First-principles data

Crystal  Symmetry  Method  Result
hexagonal Au6 Si3 Y2  P-62m, No. 189  DFT (r2SCAN)  formation energy per atom -0.58 eV atom⁻¹
orthorhombic BaNi2P4  -  DFT (r2SCAN)  stiffness coefficient c44 49.9 GPa; stiffness coefficient c55 63.3 GPa; stiffness coefficient c66 67.0 GPa